compound, space group, case, theory, remark, result
amorphous In-Ga-Zn oxide (In:Ga:Zn = 1:4:1), -, "O atom (bonded to 2 In and 1 Ga; 3.95 Å from the defect) at an O vacancy with one H 2.5 Å away (charge +1; as H on metal; the missing O was bonded to 3 Ga; the metals nearest to the vacant site are Ga at 1.8 Å, Ga at 2.2 Å, Ga at 2.3 Å, Zn at 2.8 Å and Ga at 3.1 Å)", HSE06 on r²SCAN geometries, such values missed their lab check; a learned potential made the glass, quadrupole coupling C_Q of ¹⁷O 5.64 MHz
α-cristobalite SiO2(101) surface with 4.9 single silanol groups per nm², -, "band of the O-H stretch of hydrogen-bonded OH bonded to Si (the lower in wavenumber of 2 such; one mode per cell) at the reacting site after the step Ge-O-H* + Hf(NMe2)4 → Ge-O-Hf(NMe2)3* + HNMe2 (earlier: GeCl4 binds at O-H and loses Cl as HCl, then H2O replaces the grafted group's Cl with OH, releasing HCl (three times)), 1.6 nm² cell", rev-vdW-DF2, such values missed their lab check in r2SCAN+rVV10; the product may have lower forms, harmonic wavenumber 3015 cm-1
amorphous ternary oxide containing indium and gallium in a mole ratio of 1 to 2, -, "Ga atom (bonded to 4 O; 2.47 Å from the defect) at interstitial H (charge -1; as a hydroxyl; nearest metals Ga at 2.4 Å, Ga at 2.4 Å, Ga at 2.5 Å, Ga at 2.7 Å and In at 2.9 Å)", r2SCAN, "such values missed their lab check; a learned potential made the glass; metals trap two of the electrons, and in HSE06 such forms are almost never as stable as charge +1; includes a lasting rearrangement of the glass", quadrupole coupling C_Q of ⁷¹Ga -11.2 MHz; field-gradient asymmetry η 0.81
β-ZrF4(100) surface, -, "ligand transfer F* + SiCl4 → Cl* + SiFCl3, which hands Cl to a top Zr atom (originally bonded to 6 F; already with 2 Cl in place of as many F), 1.54 nm² cell", ωB97M-V//r²SCAN+rVV10, not checked against measurements, "adsorption energy before reaction (negative if bound) -0.58 eV; reaction energy (from the separated reactants to the adsorbed products, before desorption) 0.28 eV"
the reaction Ru(Me-amd)* → Ru* + Me-amd* on Al/Ru-terminated RuAl(110), -, "Me-amd: N,N'-dimethylacetamidinate", optB88-vdW//rev-vdW-DF2, this method puts whole depositions too far uphill, reaction energy (each species adsorbed separately) 0.16 eV
CuAu-I GaAlAs2, -, "point defect Ni_Al, an ordered alloy, with the pure elements as reservoirs", rev-vdW-DF2 with HSE06 band edges, not checked against measurements, formation energy with Fermi level in mid gap 1.94 eV; most stable charge with Fermi level in mid gap -1 e
2H-aluminum nitride, -, "(Ca_Al + H_i) complex, in its lowest form at each charge", r2SCAN, not checked against measurements, transition level above valence band (+1/0) 0.08 eV; pressure coefficient of the transition level's height above the valence band (+1/0) -1 meV/GPa; pressure coefficient of the transition level's depth below the conduction band (+1/0) 44 meV/GPa
diamond cubic Si, Fd-3m, "Se on Si's site next to Se on Si's site, charge +1, spin 1/2, about D3d symmetry, nucleus: Si with 4 Si at 2.35 to 2.36 Å, 3.86 Å from the atom with the most spin, mean of 6 alike", PBEsol on HSE06 geometries, probably depends on the cell's size; sensitive to the k-mesh; the isotropic part lacks core polarization, isotropic ²⁹Si hyperfine coupling a -13.5 MHz; axial ²⁹Si hyperfine coupling b (A∥ = a + 2b) -0.30 MHz
amorphous Al2O3 film on amorphous In3GaZn2O8, -, Ga atom (bonded to 4 O at 1.85 to 1.92 Å; 2.8 Å from the defect's centre; 1.2 Å into the amorphous In3GaZn2O8 from the interface) at an O vacancy with added H (charge +1; 0.8 Å into the amorphous In3GaZn2O8 from the interface) in a stack, r²SCAN ΔSCF on HSE06 geometries, atoms' shifts narrowly missed their lab check; one small model of the interface, core-level Ga 2p binding-energy shift (relative to the same atom without the defect) 0.43 eV
α-germanium, -, "(Ga_Ge + O_i) complex, at the measured lattice, charge -1, C1 but nearly Cs symmetry, local vibrational mode: the highest of 2, an asymmetric Ge-O-Ge stretch", HSE06, -, "harmonic wavenumber (64-site cell, one k-point) 842 cm-1"
clean Al(111) surface, -, "surface Al atom (bonded to 3 Al, and to 2 Cl and W of the adsorbate; 1.4 Å above the adsorbate-free surface's top heavy atom; one of 2 alike) beside the adsorbed product of the step WCl4* → WCl3* + Cl* (earlier: WCl5 dissociates at its bond to Cl), coverage 0.91 per nm²", r²SCAN ΔSCF on r²SCAN+rVV10 geometries, "its lab check passed, but had no case like this; the product may have lower forms", "core-level Al 2p3/2 binding energy (from the Fermi level, calibrated to one measured line) 73.30 eV; core-level Al 2p3/2 binding-energy shift (relative to the substrate's own line) 0.65 eV; initial-state part of the Al 2p3/2 shift (relative to the substrate's own line) 0.35 eV; final-state (screening) part of the Al 2p3/2 shift (relative to the substrate's own line) 0.30 eV"
amorphous ternary oxide containing indium and zinc in a mole ratio of 1 to 5, -, "Zn atom (bonded to 5 O; 3.48 Å from the defect) at interstitial H (charge +1; as a hydroxyl; nearest metals Zn at 2.4 Å, Zn at 2.4 Å, Zn at 2.5 Å, In at 2.7 Å and Zn at 2.7 Å)", r2SCAN, such values missed their lab check; a learned potential made the glass, quadrupole coupling C_Q of ⁶⁷Zn -16.5 MHz; field-gradient asymmetry η 0.44